Simulation summary

compound & symmetry & system & method & remark & result \\
\hline
C$_{28}$H$_{22}$O$_2$S$_4$ & No. 14 & at 2 GPa & rVV10 & doubtful: two programs disagree under rVV10 & harmonic mean of the directional hole effective masses 1.212 mₑ \\
Sr$_2$AuSb & No. 225 & - & r2SCAN & - & K$_0$ 41 GPa \\
NaLaHf$_2$O$_6$ & No. 146 & - & PBEsol+U & - & CBM effective mass 1.38 mₑ \\
SnHg3Se4 & I-42m & +1% uniaxial strain along [100] & r2SCAN & - & E$_{strained}$ − E$_{unstrained}$ 0.093 meV atom⁻¹; applied uniaxial stress (σ > 0 for tension) 0.113 GPa \\